DFT results

Formula; Symmetry; Case; Theory; Average distance between the defect O atom and 3 neighboring Mo atoms [Å]; Average distance between the defect F atom and 3 neighboring Mo atoms [Å]
2H-molybdenum(IV) sulfide; P6₃/mmc; O_S-F_S associate, 2H polytype, at the measured lattice, charge +1, C3v symmetry; RPBE; 2.051; 2.239